Formula  Symmetry  Case  Method  Remark  Result
4H-carborundum  -  pair made of a C-on-Si antisite defect and S on the C site, 4H polytype, charge +1, spin 1/2, on the hexagonal site of C and the quasi-cubic site of Si, about Cs symmetry, nucleus: Si with 4 C at 1.87 to 1.95 Å, 3.06 Å from the atom with the most spin, mean of 2 alike  PBEsol on HSE06 geometries  -  atomic spin population (Voronoi partitioning) 0.017 electrons
In-Ga-O in the amorphous phase (In:Ga at. ratio 3:1)  -  O atom (bonded to 4 In; 2.98 Å from the defect) at interstitial H (charge +1; as a hydroxyl; nearest metals Ga at 2.5 Å, In at 2.6 Å, In at 2.9 Å, In at 3.0 Å and In at 3.1 Å)  r2SCAN  such values missed their lab check; a learned potential made the glass  ¹⁷O quadrupole coupling C_Q (eQV_zz/h) -2.09 MHz; quadrupolar asymmetry 0.62
abstraction reaction Ru(cymene)(chd) + CH3 -> Ru(cyclo[C(CH(CH2)(CH3))CHCHC(CH3)CHCH])(chd) + CH4 (gas phase)  -  chd: 1,3-cyclohexadiene, cymene: p-cymene  ωB97X-D3(BJ)  -  first product's Hirshfeld charge on ruthenium 0.32 e; r_C–H (new bond in product 2) 1.10 Å; Mayer bond order of the new C-H bond in the second product 1.00; Hirshfeld partial charge q(C) in the second product -0.17 e
hydroxylated α-Al2O3(0001), with 15.3 bridging OH per nm²  -  C atom (in a molecule with no bond to the surface; bonded to 2 H, C and Ru; one of 2 alike) of intact adsorbed tricarbonyl(2,3-dimethylbutadiene)ruthenium, coverage 0.73 per nm²  PBEsol ΔSCF on r2SCAN+rVV10 geometries  its lab check passed, but had no case like this  C 1s binding energy (referenced to the vacuum level of the adsorbate-free surface, calibrated to one measured line) 288.61 eV
α-cristobalite SiO2(101) with 2.4 OSiMe3 and 2.4 OH per nm²  -  N atom (in a molecule with no bond to the surface; bonded to H, C and N; donating an H bond to O) of intact adsorbed 1,2,4-triazole, coverage 0.61 per nm²  HSE06 ΔSCF on r2SCAN+rVV10 geometries  not checked against measurements; one of several forms of this termination  core-level N 1s binding-energy shift (relative to N bonded to H, C and N in gaseous triazole) -1.40 eV
hydroxylated monoclinic HfO2(-111), with 2.3 terminal OH and 2.3 bridging OH per nm²  -  C atom (in C5H12CuSi; bonded to H, C, Si and Cu) of the adsorbed product of the step O-H* + Cu(hfac)(vtms) → O-Cu(vtms)* + Hhfac (vtms = vinyltrimethylsilane), coverage 0.76 per nm²  HSE06 ΔSCF on r2SCAN+rVV10 geometries  its lab check passed, but had no case like this; the product may have lower forms; less sure, as electrons probably drifted into a level that the hole pulls down  C 1s binding energy (referenced to the vacuum level of the adsorbate-free surface, calibrated to one measured line) 289.50 eV
CuAu-type In0.5Ga0.5As  -  Pd on the Ga site, In and Ga in alternate (001) planes (the real alloy is mostly random), charge +1, atom: In with 4 As at 2.63 to 2.67 Å, 4.0 Å from the defect  r2SCAN ΔSCF  such values missed their lab check, which had only other elements; one k-point can split like atoms by about 0.3 eV  In 3d initial-state CLS vs. defect-free bulk 0.18 eV
reaction RhCl3* → RhCl2* + Cl* on Si-terminated MnP-type RhSi(011) (axes b < a < c) precovered with 7.6 CH3 per nm²  -  1.58 nm² surface supercell  harmonic transition-state theory on RPBE//rev-vdW-DF2  the layer rearranges into a higher form than its reference, and a lower one may exist; the search may have missed a lower arrangement of the layer; may be too fast, as any rise to the separated fragments isn't counted; the reactant is unbound in this method, so this means little  log10(k_f/s⁻¹) at 200 °C 11.2; log10(k_f/s⁻¹) at 300 °C 11.4; log10(k_f/s⁻¹) at 400 °C 11.6
bare Cu(111)  -  C atom (bonded to N and 3 C) of intact adsorbed tBuNH2, coverage 1.14 per nm²  PBEsol ΔSCF on r2SCAN+rVV10 geometries  its lab check passed, but had no case like this; the hole is probably overscreened in this small cell  binding energy of the C 1s photoemission line (zero at the Fermi level, calibrated using one measured line) 286.54 eV
bare Si0.5Ge0.5(100), with buckled dimers (p(2×2))  -  C atom (in C5MoO5; bonded to O and Mo; one of 5 alike) of reacted Mo(CO)6 (split into C5MoO5 (on Ge and Si) and CO (on Si)), coverage 0.82 per nm²  HSE06 ΔSCF on r2SCAN+rVV10 geometries  not checked against measurements; one random arrangement of the alloy; other products may be lower; less sure, as electrons probably drifted into a level that the hole pulls down  C 1s XPS chemical shift vs. C bonded to O and Mo in gaseous molybdenum hexacarbonyl -1.81 eV
W  Im-3m  randomly placed Cl atoms on W sites, 3.0 per 100 lattice sites  PBEsol  -  DOS at E_F 0.43 states/(eV atom)
zinc-blende GaAs  F-43m  Ta on Ga's site, charge +2, no free-carrier scattering, 1e20 defects/cm³, 300 K, relaxation-time approximation  r2SCAN + T-matrix and Boltzmann transport  this method missed its lab check on dopants that give free carriers; the defect's scattering is probably a little low  phonon frequency at 50% cumulative lattice thermal conductivity 1.3 THz; MFP at the 50% point of the phonon thermal conductivity accumulation function 180 nm